CoPd₂ZrO₆ [#26] was studied in r2SCAN+U, where its calculated bandgap energy equals 0.00 eV.
Within hybrid DFT (HSE06), RaZrF₆ [#225] is found to have a calculated bandgap energy of 8.91 eV.